{"formula": "bare, unpassivated (1-102) surface of the α polymorph of Al2O3", "case": "surface Al atom (bonded to 5 O, and to O of the adsorbate; 0.2 Å below the adsorbate-free surface's top heavy atom; Al-O 1.80 to 2.09 Å, Al-adsorbate O 1.85 Å) beside reacted acetylacetone (enol) (split into C5H7O2 (on Al) and H (on O)), θ = 0.82 nm⁻²", "xc": "r²SCAN ΔSCF on r²SCAN+rVV10 geometries", "remark": "other products may be lower", "Al 2p3/2 CLS relative to the substrate component [eV]": -0.09, "initial-state contribution to the substrate-referenced aluminum 2p3/2 binding-energy shift [eV]": -0.21, "Al 2p3/2 XPS shift due to final-state effects, measured from the substrate's own peak [eV]": 0.12}
{"formula": "Ru_Al substitutional defect at the Σ3 (112)/[1-10] symmetric tilt GB in L1₂ Al3Sc", "case": "GB solute coverage = 0.61 atoms nm⁻²", "xc": "DFT (r2SCAN)", "remark": "not checked against measurements", "most-stable-site segregation energy, bulk Al3Sc same-site reference, negative when bound [eV]": -0.21}
{"formula": "non-defective Al-O bond near the SiO2-on-Al0.25Ga0.75N interface (polar faces)", "case": "0.1 Å into the amorphous SiO2 from interface 1, the metal face, (0001), of Al0.25Ga0.75N against SiO2, total charge 0, reaction: Al-O + H2 → Al-H + H-O", "xc": "RPBE", "remark": "one path at one site in one model; not checked against measurements", "backward barrier [eV]": 0.04}
{"formula": "monoclinic ZrO2", "sg": "P21/c", "case": "Ti on Zr's site, charge -1, spin 1/2, about C1 symmetry, nucleus: Zr with 7 O at 2.06 to 2.29 Å, 3.43 Å from the atom with the most spin", "xc": "hybrid DFT (HSE06)", "remark": "hardly checked against measurements for such a metal; the isotropic part is numerically unsure by about 3 MHz; the isotropic part lacks core polarization", "A(⁹¹Zr) principal value (smallest in magnitude) [MHz]": -3.71, "A(⁹¹Zr) principal value (middle in magnitude) [MHz]": -4.18, "⁹¹Zr principal hyperfine coupling constant of largest magnitude [MHz]": -4.80}
{"formula": "reaction Ni(Me-amd)* → Ni* + Me-amd* on Al-terminated NiAl(100)", "case": "Me-amd: N,N'-dimethylacetamidinate", "xc": "RPBE//rev-vdW-DF2", "remark": "an earlier saddle may be higher", "activation energy from the adsorbed reactant [eV]": 0.50}
{"formula": "amorphous mixed oxide of indium, gallium and zinc in the atomic proportions 10:1:1", "case": "O atom (bonded to 3 In and 1 Ga; 2.75 Å from the defect) at an O vacancy holding one H (charge +1; as H on metal; the missing O was bonded to 2 Ga and 1 Zn; nearest metals Ga at 1.8 Å, Zn at 1.9 Å, Ga at 2.8 Å, Ga at 3.2 Å and In at 3.5 Å)", "xc": "HSE06 on r²SCAN geometries", "remark": "such values missed their lab check; a learned potential made the glass", "¹⁷O quadrupole coupling C_Q (eQV_zz/h) [MHz]": -2.74}
{"formula": "Si (elemental silicon)", "sg": "Fd-3m", "case": "vanadium replacing silicon at the intrinsic stacking fault on the (111) plane, in the q = +1 charge state", "xc": "DFT (r2SCAN)", "remark": "the charge may not stay on the guest; the cell has no gap, so the charge may not stay on the guest", "μ(V) at the nearest site to the fault plane [μB]": 1.32, "μ(V) far from the fault [μB]": 1.20}
{"formula": "amorphous mixed oxide of indium, gallium and zinc in the atomic proportions 1:3:6", "case": "O atom (bonded to 1 Ga and 3 Zn; 2.91 Å from the defect) at an O vacancy (charge +2; the missing O was bonded to 1 Ga and 3 Zn; nearest metals Ga at 2.0 Å, Zn at 2.1 Å, Zn at 2.7 Å, Zn at 2.8 Å and Ga at 3.4 Å)", "xc": "DFT (r2SCAN)", "remark": "such values missed their lab check; a learned potential made the glass", "¹⁷O quadrupole coupling C_Q (eQV_zz/h) [MHz]": -2.55, "quadrupolar asymmetry parameter ηQ": 0.33}
{"formula": "wurtzite GaN", "sg": "P63mc", "case": "Ca on Ga's site next to In on Ga's site, charge 0, spin 1/2, about C1 symmetry, nucleus: In with 4 N at 2.07 to 2.12 Å, part of the defect, 4.89 Å from the atom with the most spin", "xc": "hybrid DFT (HSE06)", "remark": "the isotropic part lacks core polarization", "smallest-magnitude principal component of the indium-115 hyperfine interaction [MHz]": -1.29, "A(¹¹⁵In) principal value (second largest in magnitude) [MHz]": -1.56, "largest-magnitude principal value of the ¹¹⁵In hyperfine tensor [MHz]": -1.75}
{"formula": "Zr3Al", "sg": "Pm-3m", "case": "randomly placed Zr atoms on Al sites, 5.8 per 100 lattice sites, or 23% of the Al sites, atoms at rest, averaged over directions", "xc": "r²SCAN + Kubo-Greenwood on PBEsol geometries", "residual resistivity ρ0 [μΩ-cm]": 81.2, "specific residual resistivity of the defects ρ0/c [μΩ cm per % of sites]": 14}
{"formula": "cleavage of CH3F* into CH3* and F* on the Al/Cu-terminated (101) surface of θ-phase CuAl2", "xc": "harmonic transition-state theory on r²SCAN+rVV10//rev-vdW-DF2", "remark": "the same calculation in rev-vdW-DF2 missed its lab check on barriers", "base-10 logarithm of the forward reaction rate constant in s⁻¹ at 200 °C": 9.5, "base-10 logarithm of the forward reaction rate constant in s⁻¹ at 300 °C": 10.0, "base-10 logarithm of the forward reaction rate constant in s⁻¹ at 400 °C": 10.4, "log10 of the reverse rate coefficient in s⁻¹ per surface site at 300 °C, for unit coverages of the reacting species": -11.7, "log10 of the reaction probability per gas-surface collision at 300 °C": -2.2}
{"formula": "(Sr, Sn)-codoped w-GaN with Sr on 16.7% and Sn on 16.7% of cation sites", "case": "zero stress, one Ga32Sr8Sn8N48 SQS supercell, coherent switching path through the planar layered-hexagonal structure", "xc": "DFT (LDA)", "remark": "not checked against measurements", "polarization reversal barrier [meV per formula unit]": 347.9, "energy of the polarization-reversed state with respect to the starting state, for a fixed dopant arrangement [meV per formula unit]": -8.7, "half the switched polarization along c [μC cm⁻²]": 119.5}
{"formula": "uncovered (110) face of tantalum", "case": "Si atom (in SiH; bonded to H, and to 4 Ta of the surface) of reacted SiH4 (split into SiH (on Ta) and 3 × H (on Ta)), θ = 0.81 nm⁻²", "xc": "RPBE ΔSCF on r²SCAN+rVV10 geometries", "remark": "its lab check passed, but had no case like this; other products may be lower", "EB(Si 2p3/2) (EF = 0, calibrated to one experimental line) [eV]": 98.36}
{"formula": "the gas-phase ligand exchange WH2Cp2 + AlI3 → WHCp2I + AlHI2", "xc": "PBE0-D3(BJ)//ωB97X-D3(BJ)", "remark": "not checked against measurements; the saddle lies below the separated products", "activation enthalpy at 298 K relative to the separated reactants on the singlet surface [kJ/mol]": 22.2}
{"formula": "solid Sr(C13H22N)2 (C13H22N has SMILES Cc1c(C)c(CCN(C)C)[c-](C)c1C)", "case": "molecular crystal, space group R-3c, 6 formula units per primitive cell, hypothetical packing copied from the Ba analogue", "xc": "r²SCAN+rVV10//rev-vdW-DF2", "remark": "the same calculation in rev-vdW-DF2 missed its lab check on differences between like compounds", "static sublimation energy without vibrational contributions [kJ/mol]": 166.4, "ΔH_subl at 298 K (est., static energy less 2RT) [kJ/mol]": 161.4}
{"formula": "SiH3N(CH3)2* → N(CH3)2* + SiH3* on the (100) face of CoSi, Co/Si-terminated, with 4.3 PF3 nm⁻² preadsorbed", "case": "A = 1.17 nm²", "xc": "optB88-vdW//rev-vdW-DF2", "remark": "the same calculation in rev-vdW-DF2 missed its lab check on clean surfaces' barriers; an adsorbed state may be short-lived; only an estimate, as no saddle converged", "activation energy from the adsorbed reactant [eV]": 2.22}
{"formula": "substitutional niobium impurity on a host site 0.7 Å below the stepped (211) face of rhodium", "xc": "RPBE on rescaled rev-vdW-DF2 geometries", "remark": "the same calculation in rev-vdW-DF2 missed its lab check on pure metals", "energy to replace one rhodium atom with niobium using the elemental solids as reservoirs [eV]": -1.71, "E_seg (vs. equivalent site 4.5 Å deep, negative when this site is preferred) [eV]": -0.06}
{"formula": "interstitial H in non-crystalline In-W oxide of metal ratio In:W = 5:1", "case": "165-atom model no. 4", "xc": "hybrid DFT (HSE06)", "remark": "a learned potential made the glass; the activation energy is too high, to judge by measurements on In-Ga-Zn oxides", "long-range diffusion barrier relative to the most stable site, q = +1 [eV]": 1.35}
{"formula": "the reaction TiI4(g) + 1/2 H2(g) + NH3(g) → TiN(s) + 4 HI(g)", "xc": "optB88-vdW//rev-vdW-DF2", "remark": "this method missed its lab check, putting depositions too far uphill", "reaction energy (electronic) [eV]": 1.65, "reaction free energy at 200 °C with each gas at 1 bar [eV]": 0.42, "reaction free energy at 300 °C with each gas at 1 bar [eV]": 0.25, "reaction free energy at 400 °C with each gas at 1 bar [eV]": 0.08}
{"formula": "Si–C bond-breaking reaction in NH3-assisted aqueous hydrolysis of a low-k organosilicate, modeled by the Si(OH)2F-CH3 cluster", "case": "microsolvated by 3 extra waters, 1 mol/L etchant, associative route", "xc": "r²SCAN-D4/SMD//B3LYP-D4", "remark": "this method missed its lab check", "Gibbs energy of activation at 25 °C taken as the largest increase from the reactants or any preceding minimum [kJ/mol]": 136.5, "log10(k_Eyring/s⁻¹) per bond at 25 °C with 1 mol/L etchant": -11.1}
{"formula": "C-type yttrium(III) oxide", "case": "Sb incorporated on the Y sublattice, 6-fold O-coordinated Y site, mean distance 2.28 Å, total magnetic moment 0 μB for q = 0 and 1 μB for q = -1, metastable configuration for q = 0", "xc": "DFT (r2SCAN)", "remark": "one charge is never the lowest (negative U); from an extrapolated curve; such values missed their lab check", "structural relaxation energy of the q = -1 state from the atomic positions of the q = 0 state [eV]": 1.97}
{"formula": "a-SiO2 (4.1 OH/nm²)", "case": "band of the O-H stretch of hydrogen-bonded OH bonded to Si (the higher in wavenumber of 2 such; one mode per cell) at the reacting site before the step O-H* + O-Hf(OH)3* → (O)2Hf(OH)2* + H2O (earlier: HfCl4 binds at O-H and loses Cl as HCl, then H2O replaces the grafted group's Cl with OH, releasing HCl (three times)), simulation cell of 1.5 nm²", "xc": "r²SCAN+rVV10", "remark": "not checked against measurements; one small patch, and a learned potential made the glass", "IR intensity per cell with the field normal to the surface [km/mol]": 25}
{"formula": "heavily Sc-doped ZnO (P6₃mc) at a doping level of 5.9×10²⁰ cm⁻³ (1.39% of Zn replaced)", "case": "periodic dopants in the neutral charge state, lattice vectors of the r2SCAN-relaxed undoped host, spin-orbit effects omitted", "xc": "LAK on r²SCAN geometries", "remark": "the same calculation in HSE06 missed its lab check", "Fermi level relative to the valence band maximum [eV]": 2.317, "shift of the absorption edge to higher energy [eV]": 0.942, "electron effective mass from the plasma frequency [m0]": 0.402, "unscreened plasma energy ħω_p [eV]": 1.42}
{"formula": "HBr on pristine WC(0001) with an outermost W layer", "case": "coverage 1.14 per nm², reacted: split into Br (on W) and H (on W), 1 Br-H bond opened", "xc": "r²SCAN+rVV10", "remark": "this method missed its lab check; other products may be lower", "reactive adsorption energy from the gas (negative if exothermic) [eV]": -3.82}